zinc-blende ZnSe (space group F-43m), Cl on Se's site next to interstitial H, charge 0, C2v symmetry by PBEsol at r2SCAN's lattice -> average distance between the defect H and its 2 neighbouring Zn atoms in a supercell of 64 lattice sites sampled at a single k-point 1.705 Å, average distance between the defect Cl and its 2 neighbouring Zn atoms in a supercell of 64 lattice sites sampled at a single k-point 2.361 Å